Calculated properties

At the LAK + Boltzmann transport with a constant mean free path level, hcp Pb (P63/mmc) (r2SCAN structure) (remark: not checked against measurements) shows a three-axis average of the transverse orbital MR at a field-mean free path product of 100 T nm of 1.4 %, a three-axis average of the transverse orbital MR at a field-mean free path product of 1000 T nm of 28 %, a longitudinal Lorentz-force magnetoresistance Δρ/ρ_0 (three-axis mean, B × mean free path = 100 T nm) of 0.77 % and a longitudinal Lorentz-force magnetoresistance Δρ/ρ_0 (three-axis mean, B × mean free path = 1000 T nm) of 13 %.

At the HSE06 ΔSCF on r²SCAN geometries level, an In atom (with a share of the trapped electrons; neighbours O at 2.07, 2.17, 2.26 and 2.37 Å; nearest metal Ga at 2.65 Å; 1.45 Å from the defect) at an O vacancy (charge 0; the missing O was bonded to 1 In and 3 Ga; nearest metals In at 1.5 Å, Ga at 1.6 Å, Ga at 2.7 Å, Ga at 2.7 Å and Ga at 3.1 Å) in amorphous ternary oxide containing indium and gallium in a mole ratio of 1 to 1 (remark: not checked against measurements; a learned potential made the glass; includes a lasting rearrangement of the glass) shows an E_B(In 3d) − ⟨E_B(In 3d, defect-free film)⟩ of -0.47 eV.

According to r²SCAN (VASP), Ga substituting for Ag at an intrinsic stacking fault (ISF) on (111) in metallic silver (Fm3̄m) (relative to the bulk site) (remark: not checked against measurements) has a site energy at 1.2 Å from the fault center (hexagonal stacking) of -0.017 eV, a site energy at 3.6 Å from the fault center (cubic stacking) of 0.001 eV, a site energy at 5.9 Å from the fault center (cubic stacking) of 0.002 eV and a site energy at 10.7 Å from the fault center (cubic stacking) of 0.000 eV.

According to PBE0-D3(BJ)/SMD//B3LYP-D4, aqueous-phase Si–N bond breaking by NH₃ in silicon nitride modeled by the SiF₃-NHSiH₃ cluster (explicit solvation by 3 further H2O, 1 mol dm⁻³ etchant, by an associative mechanism) (remark: this method missed its lab check) has a free energy of the Si–N bond-breaking transition state TS4 relative to the isolated reactants at 25 °C of -2.3 kJ mol⁻¹ and a ΔG_PC relative to isolated reactants (T = 25 °C) of -24.6 kJ mol⁻¹.

According to r²SCAN+rVV10, polar orthorhombic (Pca21) ZrO2 with In on 6.25% of the cation sites and Ta on 6.25% of the cation sites (stress-free, one quasi-random Zr28In2Ta2O64 cell) (remark: not checked against measurements) has an a of 5.268 Å, a unit-cell edge b of 5.052 Å and a c of 5.080 Å.

According to LAK on r²SCAN geometries, an O atom (bonded to 4 In; 3.31 Å from the defect) at an O vacancy (charge 0; the missing O was bonded to 4 In; nearest metals In at 1.8 Å, In at 2.0 Å, In at 2.6 Å, In at 3.0 Å and In at 3.7 Å) in am-In₂O₃ (remark: such values missed their lab check; a learned potential made the glass; it may ionize in a larger cell) has a C_Q(¹⁷O) of -2.84 MHz.

At the HSE06 ΔSCF on r²SCAN+rVV10 geometries level, an N atom (in F2N; bonded to 2 F, and to Si of the surface) of reacted NF3 (split into F2N (on Si) and F (on Si)) on Si(111) with a full monolayer of H, one bound to each top Si atom (surface coverage 0.87 nm⁻²) (remark: other products may be lower; less sure, as electrons probably drifted into a level that the hole pulls down) shows a N 1s core-level binding energy (CLBE, from the surface's pre-adsorption vacuum level, aligned to one measured peak) of 406.80 eV.

At the harmonic transition-state theory on optB88-vdW//rev-vdW-DF2 level, the reaction MoOBr4* → MoBr4* + O* on Si-terminated hexagonal MoSi2(10-11) (remark: the same calculation in rev-vdW-DF2 missed its lab check on barriers; the surface itself rearranges; only an estimate, as no saddle converged; further bonds break past the saddle) shows a decadic logarithm of the forward rate coefficient in s⁻¹ at 200 °C of 7.9, a decadic logarithm of the forward rate coefficient in s⁻¹ at 300 °C of 8.8, a decadic logarithm of the forward rate coefficient in s⁻¹ at 400 °C of 9.5 and a log10 of the site-normalized backward rate constant in s⁻¹ at unit coverages, 300 °C of 4.0.

According to HSE06-D3(BJ)//r²SCAN+rVV10, MoCl5 adsorbed on a full inhibitor layer of acetic acid (bound by AcOH + OH* → C2H3O2* + H2O; 5.7 per nm²) on wurtzite CoO(0001) with 5.7 bridging OH per nm² (a model of cobalt's native oxide) (1.40 nm² cell) (remark: not checked against measurements; its electronic state is in doubt; the adsorbed precursor is ionized, so this holds only at about one per cell) has a molecular adsorption energy (negative if bound) of -0.47 eV.

At the transition-state theory on rev-vdW-DF2//r²SCAN+rVV10 level, the reaction Ru(EtCp)2 → C14H17Ru* + H* (by C-H scission; Ru(EtCp)2 = bis(ethylcyclopentadienyl)ruthenium) at a full inhibitor layer of trimethylamine (bound by NMe3 → C3H8N* + ½ H2; 3.2 per nm²), less one molecule per cell, on clean Ru(0001) (1.57 nm² slab cell, gas phase at 10 Pa) (remark: not checked against measurements; with estimated vibrations) shows an Arrhenius activation energy of the reaction from the adsorbed state at 250 °C of 0.17 eV, a log10[k(250 °C)/s⁻¹] for the adsorbed precursor state reacting of 11.2, a log10 of the rate constant of the reverse reaction in s⁻¹ at 250 °C of 8.3 and a log10 of the reactive sticking coefficient at 250 °C of -0.4.

At the HSE06 + Boltzmann transport with a constant mean free path level, HfMo₂ (P6₃/mmc) (at the r2SCAN equilibrium geometry) (remark: the same calculation in r2SCAN missed its lab check) shows a normal Hall coefficient at 295 K (low field along a, negative for n-type conduction) of -3.71 ×10⁻¹⁰ m³/C, an ordinary part of the weak-field Hall coefficient at 295 K for H//c (R_H < 0 if electron-like) of 5.75 ×10⁻¹⁰ m³/C and a direction-averaged ordinary low-field Hall coefficient R_H at 295 K (negative for electrons) of -0.556 ×10⁻¹⁰ m³/C.

According to r²SCAN+rVV10, a shorted capacitor of tetragonal (P4mm) PbZr0.5Ti0.5O3 (001) between Al(001) electrodes (17 cation planes thick, ending in (Zr,Ti)O2, ordered alloy, fcc Al strained to fit the film, abrupt single-domain model, at the interface that the polarization points away from) (remark: not checked against measurements) has an areal number density of film Ti to electrode Al contacts of 12.6 per nm², a minimum distance between Ti in the film and Al in the electrode of 3.06 Å and an average Ti(film)–Al(electrode) contact distance of 3.06 Å.